Computed values

A surface Ti atom (bonded to 5 N, and to F of the adsorbate; 0.1 Å above the adsorbate-free surface's top heavy atom) beside reacted HF (split into F (on Ti) and H (on Ti)) on bare (100) face of TiN (coverage 0.86 per nm²) was studied in PBEsol ΔSCF on r2SCAN+rVV10 geometries (remark: its lab check passed, but had no case like this; its calibration, in a metal, may not carry over; other products may be lower), where its BE(Ti 2p3/2) relative to the Fermi edge with single-line experimental calibration equals 455.57 eV.

A surface Ti atom (bonded to H and 8 Si, and to C of the adsorbate; 0.1 Å above the adsorbate-free surface's top heavy atom) beside intact adsorbed GaMe3 on bare C54-TiSi2(001) (coverage 0.64 per nm²) was studied in r2SCAN ΔSCF on r2SCAN+rVV10 geometries (remark: its lab check passed, but had no case like this; the thin slab distorts; the surface is metastable, as it has a lower form; its calibration, in a metal, may not carry over; at best metastable, as a reacted form is lower), where its BE(Ti 2p3/2) relative to the Fermi edge with single-line experimental calibration equals 454.02 eV.

A surface Ti atom (bonded to 2 F and 4 O; 1.7 Å below the surface's top heavy atom; one of 6 alike) of fluorinated anatase TiO2(101), with 5.2 terminal F and 5.2 bridging F per nm² was studied in r2SCAN ΔSCF on r2SCAN+rVV10 geometries (remark: its lab check passed, but had no case like this; its calibration, in a metal, may not carry over; less sure, as electrons probably drifted into a level that the hole pulls down; functionals disagree widely; less sure for a transition metal in a compound), where its Ti 2p3/2 photoelectron peak position on a vacuum-referenced binding-energy scale calibrated with one experimental line equals 465.72 eV.